{"formula": "Ti2V3W", "sg": "R-3m", "xc": "GGA-PBEsol", "DOS within ~0.4 eV of E_F [states/eV per atom]": 1.716}
{"formula": "CaSc2Zr3N6", "sg": "P-1", "xc": "DFT-LDA", "DOS within ~0.4 eV of E_F [states/eV per atom]": 0.203}